{"formula": "single W adatom on Ru(1 ML, pseudomorphic)/Cu(111)", "xc": "RPBE", "remark": "the same calculation in r2SCAN+rVV10 missed its lab check on metal adatoms; the adatom is metastable, as it's lower once it enters or rearranges the surface; the adatom is partly embedded, or the surface buckles under it; the added element's arrangement is assumed", "adsorption energy from the free atom (negative if bound) [eV]": -7.015}